Calculated properties

Ca4SiS2 in Cmmm; r²SCAN; ΔH_f: -1.33 eV atom⁻¹
La4N2S3 in Pnnm; DD-r2SCANH with spin-orbit coupling; DD-r²SCANH E_g(min. direct) − E_g(fundamental): 0.59 eV